Simulation summary

r2SCAN+rVV10 run on P41212 Ti5Si4(001) on P4/ncc Sr3SiO5(101) (remark: this method failed a lab check: work of separation) finished: work of separation = 1.92 J m-2